{"formula": "BeHg2Te5Zn2", "sg": "P1", "xc": "SevenNet-l3i5 (machine-learned potential)", "E_form [eV/atom]": -0.3}
{"formula": "WNiIrCo", "sg": "Ama2", "xc": "DFT (PBEsol)", "E_form [eV/atom]": -0.2}